DFT results

Crystal	Space group	Functional	Bulk modulus [GPa]
Ba2Mn2TiSi2O9(PO4)	P-1	r2SCAN+U	83